{"formula": "MgHfO3", "sg": "P63cm, #185", "case": "ion: Cu, by: interstitial, directions: 1", "xc": "a search for hops corrected in HSE06 (with a learned potential, which alone relaxed some or all structures)", "HSE06 diffusion barrier for interstitial copper along the most favourable path [eV]": 0.4}
{"formula": "α-GeSe", "sg": "Pnma, #62", "case": "neutral selenium monovacancy, Se-rich", "xc": "r²SCAN+D4", "energy of formation [eV]": 2.4}
{"formula": "KMgBO3", "sg": "P213, #198", "xc": "HSEsol", "E_f [eV per atom]": -2.6}
{"formula": "Na2Ti3O7", "sg": "P21/m, #11", "xc": "r²SCAN", "r2SCAN electronic dielectric constant": 4.18}
{"formula": "LaNi2Rh3", "sg": "P6/mmm, #191", "xc": "r²SCAN", "transport spin polarisation Pt (negative for minority spin) [%]": 0.00, "smallest unscreened plasma frequency for any polarisation direction [eV]": 4.33, "largest plasma energy ħω_p along any direction [eV]": 4.84, "ρλ figure of merit [10⁻¹⁶ Ω m²]": 9.2, "best-axis resistivity scaling figure of merit ρ0 × λ [10⁻¹⁶ Ω m²]": 9.1, "ρλ along the worst axis [10⁻¹⁶ Ω m²]": 9.6}
{"formula": "Mg3W2O10", "sg": "P42/mnm, #136", "xc": "r²SCAN+U", "largest site-resolved magnetic moment [Bohr magnetons]": 0.77, "μ_0M_s [T]": 0.00, "E(lowest non-FM order) − E(FM) [meV per magnetic atom]": -2}
{"formula": "Ni6Cu3Ga2Si", "sg": "Immm, #71", "xc": "r²SCAN", "E_f [eV per atom]": -0.3}
{"formula": "La3Pd4Sb4", "sg": "Immm, #71", "case": "(001) slab", "xc": "r²SCAN", "E_surf [J/m^2]": 0.8}
{"formula": "Ti2RuAl", "sg": "Fm-3m, #225", "xc": "r²SCAN", "atomic volume [Å³ per atom]": 15}
{"formula": "Nb6I13F", "sg": "C2221, #20", "xc": "HSE", "calculated smallest valence-to-conduction band separation at the same k-point [eV]": 0.97, "calculated band gap with SOC [eV]": 0.97}
{"formula": "Sc8Te7", "sg": "I4/mmm, #139", "xc": "r²SCAN+rVV10", "net spin moment [μB/atom]": 0.0}
{"formula": "Ba2Sr4Al3Sb3O18", "sg": "P-3m1, #164", "xc": "r²SCAN", "E_f [eV per atom]": -2.7}
{"formula": "ScTiNb2C3N", "sg": "P4/nmm", "xc": "r²SCAN", "theoretical density [g cm⁻³]": 6.19, "ΔE vs. competing phases [meV atom⁻¹]": 33, "cohesive energy per atom [eV per atom]": 7.25, "DOS(EF) [per eV per atom]": 0.25}
{"formula": "Tl2GeO3", "sg": "P212121", "xc": "HISS", "calculated electronic band gap at the HISS level [eV]": 2.64, "offset of the lowest direct gap above the band gap calculated with HISS [eV]": 0.01}
{"formula": "Sc2Ga4O9", "sg": "P63cm, #185", "xc": "r²SCAN", "theoretical density [g cm⁻³]": 5.28, "cohesive energy per atom [eV per atom]": 5.59}
{"formula": "HoZnPO", "sg": "R-3m, #166", "xc": "HSE", "remark": "4f levels left out", "calculated electronic band gap [eV]": 1.9}
{"formula": "AgAuSc2O4", "sg": "P2/m", "xc": "r²SCAN+rVV10", "E_f [eV per atom]": -2.5}
{"formula": "Ta2O5", "sg": "C2/m, #12", "case": "(100) slab, on: cation", "xc": "r²SCAN", "adsorption energy E_ads of H2O on a surface metal or metalloid cation [eV]": -0.89, "adsorption energy E_ads of NH3 on a surface metal or metalloid cation [eV]": -1.19, "E_ads(H2O) − E_ads(NH3) on a metal or metalloid ion [eV]": 0.30}
{"formula": "ScTaFe4", "sg": "P-6m2, #187", "xc": "r²SCAN", "modulus of elasticity in shear [GPa]": 91, "Young's modulus of elasticity [GPa]": 227}
{"formula": "Nd28C2O41", "sg": "P-1, #2", "xc": "r²SCAN", "E_f [eV per atom]": -3.5}
{"formula": "fergusonite ErTaO4", "sg": "C2/c, #15", "xc": "r²SCAN", "E_f [eV per atom]": -3.6}
{"formula": "LiTa4Os5", "sg": "C2/m, #12", "case": "(310) slab", "xc": "r²SCAN", "E_surf [J/m^2]": 3.0}
{"formula": "MgTiO3", "sg": "P21/c, #14", "measured": "MgTiO3 (R-3): band gap 3.7 eV (298 K)", "xc": "HSE", "calculated electronic band gap [eV]": 4.5}
{"formula": "TiVMoN3", "sg": "P21/m, #11", "case": "(101) slab", "xc": "r²SCAN", "workfunction [eV]": 3.5}
{"formula": "BaHfN2", "sg": "P63/mmc, #194", "xc": "r²SCAN+rVV10", "atomic volume [Å³ per atom]": 15}
{"formula": "Ca24Mg7AuO32", "sg": "C2/m, #12", "case": "(11-2) slab", "xc": "r²SCAN", "E_surf [J/m^2]": 1.3}
{"formula": "NdNiSb2", "sg": "P4/nmm, #129", "case": "(101) slab", "xc": "RPBE", "RPBE E_ads(CO, molecular) [eV]": -1.26}
{"formula": "Sc6V24C25", "sg": "P4/m", "case": "interstitial H", "xc": "r²SCAN", "binding energy of a single interstitial H atom [eV]": 0.45, "volume occupied by a single inserted H atom [Å³]": 0.3, "change in total magnetic moment of the cell on adding one H atom [Bohr magnetons]": 0.00}
{"formula": "La3InB", "sg": "Pm-3m, #221", "xc": "r²SCAN", "E_f [eV per atom]": -0.3}
{"formula": "TiVCo2SnBi", "sg": "P-4m2, #115", "case": "(201) slab, no spin", "xc": "r²SCAN", "remark": "may be polar", "E_surf [J/m^2]": 1.9}
{"formula": "NaGdPd14S16", "sg": "C2", "case": "(10-1) surface", "xc": "r²SCAN", "E_surf [J/m^2]": 0.9}
{"formula": "Ca4Sn3Te7", "sg": "R-3m, #166", "xc": "r²SCAN+rVV10", "atomic volume [Å³ per atom]": 32}